First-principles data

## Pt3AgO (space group P4/nmm)
DFT (r2SCAN) results
ρ_calc: 15.80 g/cm^3
E_hull (compound itself excluded from the hull): 313 meV/atom
cohesive energy per atom: 4.47 eV/atom
electronic density of states at the Fermi level N(E_F): 0.76 per eV per atom

## BaPdO2 (space group Pnma)
DFT (r2SCAN) results
ρ_calc: 6.08 g/cm^3
E_hull (compound itself excluded from the hull): -16 meV/atom
cohesive energy per atom: 4.77 eV/atom

## Cs2NbTe5Ti2 (space group No. 187)
DFT (r2SCAN) results
remark: the magnetic order is undecided
net spin moment: 0.00 μB/atom

## MnGaB (space group Cmcm)
DFT (r2SCAN) results
heat of formation: -0.15 eV/atom